First-principles data

| formula | space group | method | calculated E_gap [eV] |
|---|---|---|---|
| CuRb2Cs3Sb2 | R-3m | HSE06 | 1.75 |
| Lu2O6S | C2/c | r2SCAN+rVV10 | 6.03 |
| NbLi4O2F3 | P63/mmc | HSE06 | 2.78 |
| LaAlN2 | P21/c | HSE06 | 3.57 |
| KGeO5P | Pna21 | HSEsol | 5.87 |
| TiZrS6 | Pm | vdW-DF-cx | 0.54 |
| CuNiTe2O6 | P21/c | r²SCAN | 1.21 |
| FeKCl3 | Pnma | r2SCAN+rVV10 | 1.12 |
| RbSc(SO4)2 | P-3m1 | HSE06 | 6.18 |
| Li3AsSe4 | I-42m | DD-r2SCANH with spin-orbit coupling | 2.94 |
| Mg3SiO4F2 | Pnma | DD-r2SCANH | 9.87 |
| Zr2PbBaO6 | R3 | PBE | 3.56 |
| UAuTe2 | P3m1 | PBE | 0.00 |
| Rb2Ca(SeO3)2 | R-3m | r²SCAN | 4.94 |
| K3B6O10Cl | R3m | HSE06 | 6.93 |
| LaLiAs2 | P4/nmm | PBE | 0.00 |
| Co3Mn4O8 | R-3m | r2SCAN+U | 1.21 |
| LiAl(SO4)2 | P3 | HSE06 | 5.28 |
| CdCsSb | Cmcm | HSE06 | 0.00 |
| LaSbF8 | Cccm | PBEsol | 4.55 |
| CaVSi2O6 | C2/c | HSE06 | 3.35 |
| cristobalite-type BPO4 | - | DD-r2SCANH | 12.11 |
| RbY2SbS5 | Cmc21 | HSE06 | 2.18 |
| Ag2PS3 | C2/m | r2SCANh | 2.06 |
| MnWCl7 | C2/m | r2SCAN+rVV10 | 0.22 |
| Tc2V3F14 | P-1 | r2SCAN+U | 0.06 |
| Ir4OsCoTa2 | P4/mmm | r²SCAN | 0.00 |
| PdF2 | R-3m | r²SCAN | 0.00 |
| AgBi(SeO4)2 | I-4 | HSE06 | 3.75 |
| BiCaO2I | Cmcm | G0W0 with spin-orbit coupling | 4.23 |
| LaCsS2 | R-3m | G0W0 with spin-orbit coupling | 3.86 |
| MoTl2NaF6 | Fm-3m | HSE06 | 2.90 |